| Crystal | Case | Functional | Lattice constant c [Å] | Density [g/cm³] | Mean distance to the nearest neighbour [Å] | Shortest distance from O to its first shell of neighbours [Å] | Longest distance from O to its first shell of neighbours [Å] | Strain normal to the (100) plane [%] | experiment |
|---|---|---|---|---|---|---|---|---|---|
| cassiterite (SnO$_2$) | +0.75% biaxial strain in the (100) plane | HSE06 | 3.212 | 6.904 | 2.059 | 2.059 | 2.067 | -0.951 | unstrained SnO2 (rutile, P42/mnm): a = 4.738, c = 3.188 Å (299 K, X-ray diffraction); unstrained SnO2 (tetragonal, P42/mnm): density 6.85 g/cm³ (298 K) |